Computed values

DFT (PBEsol) gives a (201)-oriented cubic Ti6IrGa surface in Pm-3 a WF of 4.0 eV.

r2SCAN+rVV10 with HSE06 band edges predicts that P-3m1 MgBr2(0001) on P41212 TeO2(110) has a band offset VBM(film) − VBM(substrate) of -1.81 eV and a band offset CBM(film) − CBM(substrate) of -0.475 eV.

r2SCAN+rVV10 with HSE06 band edges gives the Pb(111)/monolayer PtSe2 contact (remark: this method failed a lab check: a barrier's change between two contacts, against spectra) an n-SBH of 0.648 eV and a p-SBH of 1.09 eV.

r2SCAN+rVV10 predicts that Fd-3m ZnAl2S4(110)/Fd-3m Y2Ti2O7(110) has a work of separation of 0.789 J/m^2, a minimum atom–atom distance between film and substrate of 1.73 angstrom and an interface dipole barrier of 1.21 eV.

r2SCAN+rVV10 predicts that P213 RhSi(100) on P21/c ZrO2(11-1) has a minimum atom–atom distance between film and substrate of 1.68 angstrom and an interface dipole barrier of 0.681 eV.

DFT (r2SCAN) gives TaNiB in P-3m1 a lattice mismatch strain on GaN(0001) (best symmetry-preserving match) of 5.5 %, a MCIA on GaN(0001) (mismatch ≤ 2%) of 105 Å², an in-plane strain for the best simple symmetry-conserving match to (0001)-oriented GaN of 5.5 % and an ε_misfit on GaN(0001) (best simple lattice match) of 5.5 %.

DFT (r2SCAN) predicts that a (101)-oriented monoclinic CuInTiTe3 surface in P21/m has a surface energy per unit area of 0.2 J/m^2.

r2SCAN+rVV10 gives Pc Ag2ZnSiS4(010)/I4/mmm SnF4(001) a work of separation of 0.219 J/m^2, a minimum atom–atom distance between film and substrate of 2.93 angstrom and an interface dipole barrier of -0.987 eV.